Q: What does MACE-MPA-0 (machine-learned potential) give for Ge substituting for Al in Al3Zr10Sb3 (P-62m) (1 in every 6 substituted)?
A: The substitution energy is -1.01 eV.

Task: estimate the HSE06@PBE result for a neutral Al-on-In antisite (6-fold site) in In2GaAlO6 (Cm) (30-atom cell).
Answer: calculated widest gap near the Fermi level 2.947 eV and calculated gap between filled and empty levels 2.947 eV